[r2SCAN+SOC] TiV2Mo (Fm-3m): density of states within about 0.2 eV of the Fermi level = 1.726 states/eV per atom, mean Fermi velocity = 3.631 10⁵ m/s
[r²SCAN] TaCo2In (Fm-3m), (110) surface, 6.4 Å film: density of states within about 0.2 eV of the Fermi level = 0.738 states/eV per atom, spin polarisation near the Fermi level = -2.12 %, largest spin moment on one atom = 1.409 μB
[HSE06] monoclinic LaCoAl (P2₁/c), (100) surface, 9.4 Å thick: density of states within about 0.2 eV of the Fermi level = 0.601 states/eV per atom
[optB86b-vdW] Ba2RhNi2 (R-3m), (10-10) surface, 3.7 Å film (remark: doubtful: a label or description may not fit the structure that was computed): density of states within about 0.2 eV of the Fermi level = 1.234 states/eV per atom, spin polarisation near the Fermi level = -16.06 %, largest spin moment on one atom = 0.391 μB
[MS1] tetragonal Co₂PtNi (I4/mmm): density of states within about 0.2 eV of the Fermi level = 0.806 states/eV per atom, mean Fermi velocity = 3.649 10⁵ m/s, spin polarisation near the Fermi level = -57.24 %, largest spin moment on one atom = 1.994 μB
[HSE06] TaRh, (001) film, about 11 Å thick ({0001} on the underlying hexagonal axes), with Co for the outermost Rh: density of states within about 0.2 eV of the Fermi level = 0.657 states/eV per atom
[HSE06] tetragonal CoPtNi₂ (P4mm), (110) surface, 5.5 Å thick: density of states within about 0.2 eV of the Fermi level = 0.334 states/eV per atom, spin polarisation near the Fermi level = -22.48 %, largest spin moment on one atom = 2.412 μB
[PBEsol] cubic MnRhNiGa (F4̄3m): density of states within about 0.2 eV of the Fermi level = 0.625 states/eV per atom, mean Fermi velocity = 3.815 10⁵ m/s, spin polarisation near the Fermi level = -22.29 %, largest spin moment on one atom = 3.476 μB
[HSE06] C14 Laves phase Mg₂Eu, (101̄0) surface, 16.2 Å thick: density of states within about 0.2 eV of the Fermi level = 0.625 states/eV per atom, spin polarisation near the Fermi level = -6.89 %, largest spin moment on one atom = 7.188 μB
[r²SCAN] tetragonal Ga₂Sn₂Bi (P4/mbm), (100) surface, 4.3 Å thick: density of states within about 0.2 eV of the Fermi level = 0.532 states/eV per atom
[HISS] tetragonal CrIr₄ (I4/m): density of states within about 0.2 eV of the Fermi level = 0.444 states/eV per atom
[r2SCAN+rVV10+SOC] SrLa2P (R3m): density of states within about 0.2 eV of the Fermi level = 1.347 states/eV per atom, mean Fermi velocity = 1.975 10⁵ m/s